Computed values

Task: estimate the HSE06 on r2SCAN geometries result for an O atom (bonded to 4 In; 3.47 Å from the defect) at interstitial H (charge -1; as a hydroxyl; nearest metals Ga at 2.5 Å, Zn at 2.7 Å, In at 2.8 Å, In at 3.1 Å and In at 3.1 Å) in amorphous InGaZnO4 of low density (4.75 g/cm³) (remark: such values missed their lab check; a learned potential made the glass; metals trap two of the electrons, and in HSE06 such forms are almost never as stable as charge +1; includes a lasting rearrangement of the glass; the sign means little, as η is near 1).
Answer: ¹⁷O quadrupolar coupling constant C_Q 2.04 MHz